DFT results

According to HSE06, boron in an interstitial position (B_i) in zincblende gallium arsenide (F-43m) (q = -1) (remark: from a small supercell, whose images affect the defect strongly) has a d(B–Ga) for the 3rd–4th nearest Ga atoms of 3.21 angstrom and a k_stretch(B–Ga) for the 3rd–4th nearest Ga of 0.3 eV/Å².